Calculated properties

Li2NaTe3 (space group P-62m) was studied in WC, where its density of electronic states g(E) within roughly 0.4 eV on either side of the Fermi level equals 0.340 states/eV per atom. N4Nb3Ta (space group C2) was studied in GW (G0W0 from PBE), where its calculated band gap Eg equals 0.7 eV.